According to GGA-PBEsol, a Rh_Co (q = 0) center in cubic RhCoZnGa (F-43m) (32-atom cell, from the pure elements) has a formation energy of -0.88 eV.
At the HSE level, monoclinic Ag2CdSiSeTe3 (Cm) shows a theoretical energy band gap of 1.12 eV.
At the r²SCAN level, a (1 1 0)-oriented surface of orthorhombic Tl2Cu2GeTe4 (Fmm2) (16.5 Å film) shows a VBM depth below vacuum of 5.01 eV.
Experimentally, Cu3Al (phase not stated) has a formation enthalpy of -16.8 kcal/mol (298 K). At the r²SCAN+D3(BJ)-ATM level, hexagonal Cu3Al (P6_3/mmc) shows a ΔE_f of -0.20 eV per atom.
According to r²SCAN, a (1 0 0)-oriented surface of tetragonal BaZrN2 (P4/nmm) (10.3 Å film) has a CBM depth below vacuum of 1.15 eV.
At the r²SCAN level, a (11-20)-oriented surface of hexagonal IrB3 (P-6m2) (5.8 Å film) (remark: doubtful) shows a DOS within ~0.2 eV of E_F of 0.354 states/eV per atom.
According to r²SCAN, a Sb_Se center (site 1 of 2) in a sheet of ReSeTe (1 in 12) has a WF of 4.90 eV.
According to HSEsol, orthorhombic MnGaB (Cmmm) has a theoretical energy band gap of 0.00 eV.
According to LDA, a (0 1 0)-oriented surface of monoclinic Li3SbO4 (P2/c) (12.2 Å film) has a surface energy σ of 2.31 J/m^2.
At the LDA level, a Mn_S (q = 0) center in trigonal MnS2O6F2 (P-3) (33-atom cell) shows a total magnetic moment per cell of 16 Bohr magnetons and a highest spin magnetic moment among all atomic sites of 4.513 Bohr magnetons.
According to vdW-DF2, a Li_Zn center (site 1 of 3) in monoclinic MgZnSSe (Cm) (1 in 9) (remark: doubtful) has a total magnetic moment per cell of 0.003 Bohr magnetons and a highest spin magnetic moment among all atomic sites of 0.001 Bohr magnetons.
At the r²SCAN level, hexagonal PbSi4O9 (P-6c2) shows a volume per atom of 12.0 Å3/atom.
At the HSEsol+SOC level, a (101) film of LaYAu4 (about 10 Å thick, with Cu for the outermost Au) shows a WF of 3.62 eV.
According to GGA-PBEsol, a (1 0 0)-oriented surface of tetragonal InGa4Sb5 (I-4) (4.9 Å film) (remark: doubtful) has a WF of 4.33 eV.
According to GGA-PBEsol, a Zn_Al center in rhombohedral ScV2AlO6 (R3) (1 in 4) has a DOS within ~0.4 eV of E_F of 0.456 states/eV per atom, a spin polarization P close to the Fermi level of 98.33 %, a total magnetic moment per cell of 15 Bohr magnetons and a highest spin magnetic moment among all atomic sites of 1.481 Bohr magnetons.
According to LDA, the (110) surface of Rh2Pt3 (I4/mmm) (7.7 Å film) (remark: doubtful: it includes the strain energy of another functional's geometry) has a surface energy σ of 2.63 J/m^2.
At the HSE level, the (010) surface of Ga2PSb (Cm) (4.1 Å film) shows a CBM depth below vacuum of 3.49 eV.
According to GGA-PBEsol, a (100) film of Mg2Zn2Al (about 13 Å thick (on the ordered crystal's own axes), with Pb for the outermost Mg) has an average nearest-neighbor distance of 2.625 Å, a thickness excluding van der Waals radii of 12.29 Å and a substituent–host NN distance in the slab of 2.933 Å.
According to BEEF-vdW, tetragonal Fe2Co5RuGa8 (I4/mmm) has a DOS within ~0.4 eV of E_F of 0.631 states/eV per atom, a spin polarization P close to the Fermi level of -18.90 % and a highest spin magnetic moment among all atomic sites of 2.135 Bohr magnetons.
According to HSE, a (10-10)-oriented surface of hexagonal RuAl6Si2 (P-62m) (17.5 Å film) has a theoretical energy band gap of 0.00 eV.
At the DD-RSH-CAM level, a Va_Ag (q = 0) center in monoclinic AgVF6 (C2/m) (32-atom cell) shows a total magnetic moment per cell of 1 Bohr magnetons.
According to rMS-RPBEl, orthorhombic LaCeIr2Ga6 (Amm2) has a DOS within ~0.4 eV of E_F of 1.092 states/eV per atom and a ΔH_mix relative to CeIrGa3 (I4mm) and LaIrGa3 (I4mm) of 5.092 meV per atom.
According to GGA-PBEsol, an In_Sn center (site 2 of 2) in monoclinic Ag2Sn3Se8 (C2/m) (1 in 6) has a ΔE_sub of 0.19 eV.
At the GGA-PBEsol level, N substituting for O (site 1 of 3) in Sr4Fe4O11 (Cmmm) (1 in 22) (remark: not the ground state; doubtful: the cell isn't fully relaxed) shows a ΔE_sub of 2.90 eV.
At the r²SCAN level, a Ru_Fe center in cubic FePd7 (Fm-3m) (1 in 4) shows a DOS within ~0.4 eV of E_F of 0.993 states/eV per atom, a spin polarization P close to the Fermi level of -49.75 %, a total magnetic moment per cell of 24.28 Bohr magnetons and a highest spin magnetic moment among all atomic sites of 3.651 Bohr magnetons.
According to LDA, a sheet of Hf4PtS10 (C2/m) (2 layers) has a VBM depth below vacuum of 6.41 eV.
According to GGA-PBEsol, a (0 0 1)-oriented surface of monoclinic Hf2Zr2N3 (C2/m) (10.8 Å film) has a DOS within ~0.2 eV of E_F of 0.534 states/eV per atom.
At the r²SCAN level, a (0 0 1)-oriented surface of tetragonal Sr4Zn (I4/m) (8.0 Å film) shows a DOS within ~0.2 eV of E_F of 1.308 states/eV per atom.
According to EAM (force field), orthorhombic FeNi4Al3 (Cmmm) (remark: not the ground state) has a bulk modulus B of 101 GPa.
At the r²SCAN level, monoclinic Hf2FeCo6 (C2/m) shows a DOS within ~0.4 eV of E_F of 0.934 states/eV per atom, a spin polarization P close to the Fermi level of -54.53 % and a highest spin magnetic moment among all atomic sites of 2.561 Bohr magnetons.
At the vdW-DF3-opt2 level, orthorhombic Sc4CP2 (Pbam) (remark: doubtful: it includes the strain energy of another functional's geometry) shows a ΔE_f of -1.15 eV per atom.
According to optPBE-vdW, a (001) film of Au2Al (about 11 Å thick, with Cu for the outermost Au) has a DOS within ~0.2 eV of E_F of 0.283 states/eV per atom.